When the band of the Al-O stretch of OH bonded to two Al (one mode per cell) at the reacting site after the step O-HfCl3* + H2O → O-HfCl2(OH)* + HCl (earlier: HfCl4 binds at O-H and loses Cl as HCl) on hydroxyl-terminated α-Al$_2$O$_3$(0001) (15.3 μ-OH/nm²) (1.4 nm² surface cell) is calculated with DFT (PBEsol) (remark: such values missed their lab check in r2SCAN+rVV10; the product may have lower forms; less sure, as it couples to atoms that were held), the harmonic wavenumber is 692 cm-1.
When the band of the bend of CH bonded to two O (the lower in wavenumber of 2 such; one mode per cell) at the reacting site after the step O-Ru(C5H5)* + HCOOH → O-Ru(O2CH)* + CpH (earlier: RuCp2 binds at O-H and loses Cp as CpH) on hydroxylated α-cristobalite SiO$_2$(101) (single silanols, 4.9 OH/nm²) (1.6 nm² surface cell) is calculated with rev-vdW-DF2 (remark: such values missed their lab check in r2SCAN+rVV10; the product may have lower forms), the harmonic wavenumber is 933 cm-1.